Computed values

InAlTe2 (space group R-3m), -1.2% uniaxial strain along [11-20] by GGA-PBEsol => density of states within about 0.2 eV of the Fermi level 0.235 states/eV per atom, mean Fermi velocity 7.015 10⁵ m/s, energy relative to the unstrained cell 0.568 meV/atom, uniaxial stress, positive in tension -0.484 GPa
zinc-blende CoN by GGA-PBEsol => density of states within about 0.2 eV of the Fermi level 0.709 states/eV per atom, mean Fermi velocity 5.063 10⁵ m/s, shear modulus (Hill average) 54.62 GPa, Young's modulus (Hill average) 153.8 GPa, elastic constant C11 331.1 GPa, elastic constant C12 253.2 GPa
Zr4Al2CN (space group No. 164) by revPBE => density of states within about 0.2 eV of the Fermi level 0.375 states/eV per atom
Mn2CoGaN (space group No. 123), +6.75% shear strain between [100] and [001] by GGA-PBE => density of states within about 0.2 eV of the Fermi level 0.869 states/eV per atom, spin polarisation near the Fermi level -4.85 %, largest spin moment on one atom 1.514 μB, energy relative to the unstrained cell 11.99 meV/atom
CoMo (space group Pm-3m), on the lattice of WMo by revTPSS => density of states within about 0.2 eV of the Fermi level 1.023 states/eV per atom, spin polarisation near the Fermi level 13.94 %, largest spin moment on one atom 1.761 μB
Ag2Cu3InSn2 (space group No. 6), +1.5% shear strain between [001] and [010] by GGA-PBE => density of states within about 0.2 eV of the Fermi level 0.351 states/eV per atom, energy relative to the unstrained cell 0.329 meV/atom, shear stress 0.376 GPa
TaNiGe2Si2 (space group C2), at 5 GPa by WC => density of states within about 0.2 eV of the Fermi level 0.624 states/eV per atom
Ge3C (space group No. 156) by LDA => density of states within about 0.2 eV of the Fermi level 0.200 states/eV per atom, mean Fermi velocity 4.494 10⁵ m/s